{"compound": "calcite-type GaBO3", "method": "DFT-r2SCAN", "E_form [eV atom⁻¹]": -2.34}
{"compound": "Sc4Si7", "space_group": "P-6m2, no. 187", "method": "DFT-PBEsol", "net magnetic moment μ [μB per atom]": 0.00}
{"compound": "cubic BSb", "system": "carriers: electrons", "method": "a thermal average over PBEsol's bands (fitted to HSE06's, with spin-orbit coupling)", "electron conductivity effective mass (HSE06) [m₀]": 0.331}
{"compound": "Mo3C2", "space_group": "Pmn2_1, no. 31", "method": "linear response in r2SCAN", "electron-phonon coupling constant λ": 0.67}
{"compound": "CuAl3Se", "space_group": "P-3m1, no. 164", "method": "DFT-r2SCAN", "rigidity modulus [GPa]": 22, "modulus of elasticity [GPa]": 56}
{"compound": "Ra2LuTaO6", "space_group": "Fm-3m", "method": "G0W0 from r2SCAN, before the exciton", "theoretical QP gap E_g (G₀W₀, no e–h interaction) [eV]": 5.65}
{"compound": "alpha-Zn3P2", "system": "temperature: 900, bands: hse06, carriers: holes, doping: 19", "method": "AMSET without the carriers' screening of phonons (r2SCAN's bands fitted to HSE06's, with spin-orbit coupling)", "hole mobility at 900 K (AMSET) [cm² V⁻¹ s⁻¹]": 11, "hole mobility μ_h at 900 K along the second-highest-mobility axis (AMSET) [cm² V⁻¹ s⁻¹]": 11, "polar optical phonon (POP) fraction of intrinsic hole scattering at 900 K [%]": 95, "polar optical phonon scattering rate of holes in the pure crystal at 900 K [per ps]": 318.5, "μ_h (p = 10¹⁹ cm⁻³, 900 K, AMSET) [cm² V⁻¹ s⁻¹]": 11, "p-type conductivity at p = 10¹⁹ cm⁻³ and 900 K (AMSET) [S/cm]": 17}
{"compound": "TaNi4H4", "space_group": "I4/m, no. 87", "method": "DFT-PBEsol", "compression modulus [GPa]": 201}